Calculated properties

formula	space group	functional	elastic constant C44 [GPa]	Poisson's ratio (Hill average)
MgLa2Zn4Si3	P-4m2	MACE-MPA-0 (machine-learned potential)	49.48	0.258